{"formula": "AlxGa1−xSb (x = 0.625)/AlxGa1−xSb (x = 0.5), pseudomorphic on AlSb(001)", "xc": "HSE06 with spin–orbit coupling", "electron barrier from the first layer into the second [eV]": -0.0647, "hole barrier from the first layer into the second [eV]": -0.0641, "calculated first layer's gap [eV]": 1.29, "calculated second layer's gap [eV]": 1.16}
{"formula": "InAs1−xPx (x = 0.25)/InxGa1−xAs (x = 0.75), pseudomorphic on In0.6875Ga0.3125As(001)", "xc": "HSE06 with spin–orbit coupling", "electron barrier from the first layer into the second [eV]": -0.0858, "hole barrier from the first layer into the second [eV]": -0.0443, "calculated first layer's gap [eV]": 0.561, "calculated second layer's gap [eV]": 0.431}
{"formula": "In0.3125Ga0.6875P/In0.3125Al0.6875As0.5P0.5 on GaAs(001)", "xc": "HSE06 with spin–orbit coupling", "electron barrier from the first layer into the second [eV]": -0.0754, "hole barrier from the first layer into the second [eV]": 0.0979, "calculated first layer's gap [eV]": 1.96, "calculated second layer's gap [eV]": 1.98}
{"formula": "Zn0.625Cd0.375S0.5625Se0.4375/AlAs0.6875P0.3125 on GaAs0.75P0.25(110)", "xc": "HSE06 with spin–orbit coupling", "remark": "this method failed a lab check: barrier for electrons", "electron barrier from the first layer into the second [eV]": 0.327}
{"formula": "ZnxCd1−xSe (x = 0.5)/Cd0.625Mg0.375S0.5625Se0.4375, pseudomorphic on InP(001)", "xc": "HSE06 with spin–orbit coupling", "electron barrier from the first layer into the second [eV]": 0.153, "hole barrier from the first layer into the second [eV]": 0.535, "calculated first layer's gap [eV]": 1.75, "calculated second layer's gap [eV]": 2.44}
{"formula": "Si0.9375Sn0.0625/Si on Si0.9375Sn0.0625(001)", "xc": "HSE06 with spin–orbit coupling", "electron barrier from the first layer into the second [eV]": -0.139, "hole barrier from the first layer into the second [eV]": 0.0982, "calculated first layer's gap [eV]": 0.959, "calculated second layer's gap [eV]": 0.918}
{"formula": "In0.1875Al0.75Ga0.0625As/Al0.625Ga0.375As0.8125P0.1875, pseudomorphic on GaAs(001)", "xc": "HSE06 with spin–orbit coupling", "electron barrier from the first layer into the second [eV]": 0.0272, "hole barrier from the first layer into the second [eV]": 0.0549, "calculated first layer's gap [eV]": 1.84, "calculated second layer's gap [eV]": 1.92}
{"formula": "In0.1875Al0.125Ga0.6875As/In0.4375Ga0.5625As0.4375P0.5625, pseudomorphic on GaAs(001)", "xc": "HSE06 with spin–orbit coupling", "electron barrier from the first layer into the second [eV]": 0.0131, "hole barrier from the first layer into the second [eV]": 0.197, "calculated first layer's gap [eV]": 1.23, "calculated second layer's gap [eV]": 1.44}